DFT results

According to r2SCAN with HSE06's shift, amorphous Ge9Se91 (remark: a learned potential made the glass) has a refractive index at 1550 nm of 2.562.

At the r2SCAN with HSE06's shift level, amorphous Sb48Ge10Te27Se15 (remark: a learned potential made the glass) shows a refractive index at 1550 nm of 5.014.